Simulation summary

r2SCAN+SOC gives Ca1 Hf1 Ir1 (100) (space group P4/nmm, No. 129) (9.0 Å thick film) a workfunction of 3.26 eV.
r²SCAN gives a film, in (110) orientation, of Au1 Ge1 La2 (about 10 Å thick, orientation given in the ordered crystal's axes, with cerium in place of the outermost lanthanum) (remark: doubtful) a workfunction of 2.86 eV.
r2SCAN+D3(BJ) predicts that CrB-type YGe (110) (space group Cmcm, No. 63) (15.8 Å thick film) has a workfunction of 2.31 eV.
HSE06 gives Fe1 Mo2 Ta3 (110) (space group P4/mmm, No. 123) (8.9 Å thick film) (remark: doubtful) a workfunction of 4.75 eV.
PBEsol gives Fe2 Mn1 Ni1 (100) (space group I4/mmm, No. 139) (6.9 Å thick film) (remark: doubtful) a workfunction of 4.54 eV.
WC predicts that the (10-10) surface of Y3As2Bi (space group P-3m1) (10.7 Å film) has a workfunction of 3.81 eV.
r²SCAN gives the (100) surface of Fe2Co3Ni2 (space group C2/m) (11.5 Å film) a workfunction of 4.09 eV.
vdW-DF2 gives Ir1 O4 Ru1 (010) (space group Cmmm, No. 65) (12.6 Å thick film) a workfunction of 6.35 eV.
HSE06 predicts that Ag5 Ba3 (010) (space group Cmcm, No. 63) (11.6 Å thick film) has a workfunction of 2.11 eV.
LDA predicts that Mo3 Si3 Ti2 (100) (space group Ibam, No. 72) (9.6 Å thick film) has a workfunction of 4.10 eV.
BEEF-vdW gives Au5 Cu4 Ge1 (110) (space group P4/mmm, No. 123) (6.6 Å thick film) a workfunction of 5.09 eV.
r²SCAN predicts that Au1 Nb4 (001) (space group C2/m, No. 12) (5.4 Å thick film) has a workfunction of 3.76 eV.
r2SCAN+rVV10 predicts that In1 Pt3 (0001) (space group P6₃/mmc, No. 194) (11.5 Å thick film) has a workfunction of 5.18 eV.
r2SCAN+SOC gives Cu2 Ga2 La1 Mg1 (112̄0) (space group P3̄m1, No. 164) (8.5 Å thick film) a workfunction of 3.82 eV.
HSE06 gives C1 Hf1 N4 Zr4 (010) (space group Imm2, No. 44) (6.8 Å thick film) a workfunction of 2.27 eV.
r²SCAN gives Ni1 Si1 Ta1 (101̄0) (space group P6̄2m, No. 189) (10.6 Å thick film) a workfunction of 3.90 eV.
vdW-DF-C09 predicts that Heusler ZrNi₂In (110) (6.6 Å thick film) has a workfunction of 3.79 eV.
HSE06 predicts that the (001) surface of ZrCo4P2 (space group P42/mnm) (5.2 Å film) (remark: doubtful) has a workfunction of 4.32 eV.
SG4 gives Ni1 Sc3 Zn2 (101) (space group P4/mmm, No. 123) (12.3 Å thick film) a workfunction of 3.16 eV.
PBEsol predicts that Pd5 Sc4 Y1 (101) (space group P4/mmm, No. 123) (13.0 Å thick film) has a workfunction of 3.71 eV.
HSE06 predicts that Bi1 La2 Te1 (112̄0) (space group R3̄m, No. 166) (6.9 Å thick film) has a workfunction of 3.15 eV.
PBEsol predicts that Co1 Ni2 (0001) (space group P3̄m1, No. 164) (6.0 Å thick film) has a workfunction of 4.98 eV.
SG4 gives Ag1 Ni1 S2 (112̄0) (space group P6₃/mmc, No. 194) (8.3 Å thick film) a workfunction of 5.02 eV.
PBEsol gives In2 La1 Mg1 Zn1 (100) (space group I4̄m2, No. 119) (6.7 Å thick film) a workfunction of 3.68 eV.
r²SCAN gives Au1 In1 Pd2 Sc4 (112̄0) (space group R3̄m, No. 166) (4.7 Å thick film) a workfunction of 3.62 eV.
SOGGA predicts that Ni2 Ti3 W1 (101) (space group P4/mmm, No. 123) (11.7 Å thick film) has a workfunction of 4.12 eV.
HSE06 predicts that the (11-20) surface of BaGdO2 (space group R-3m) (5.3 Å film) has a workfunction of 2.46 eV.
r²SCAN predicts that Ga2 Mg1 Ni2 Y1 (112̄0) (space group P3̄m1, No. 164) (4.2 Å thick film) has a workfunction of 3.83 eV.
PBEsol gives Al2 Au6 Cu1 (001) (space group Fmmm, No. 69) (18.6 Å thick film) a workfunction of 4.82 eV.
r2SCAN+D3(BJ) predicts that a two-dimensional crystal of Se1 Ta1 Te1 (space group P3m1, No. 156) (N = 4 layers) (remark: doubtful) has a workfunction of 4.82 eV.
PBEsol predicts that a film, in (100) orientation, of Ag4 Pd1 Sn1 (with a thickness of about 9 Å, orientation given in the ordered crystal's own axes) (remark: doubtful) has a workfunction of 4.39 eV.
rMS-RPBEl gives Au2 Ni4 Si7 (001) (space group C2/m, No. 12) (14.9 Å thick film) a workfunction of 4.74 eV.